Calculated properties

Compound; Symmetry; Functional; Maximum magnitude of the atomic-sphere moment μ(Pd) [Bohr magnetons]
AgPdF4; C2/c; HSE; 0.64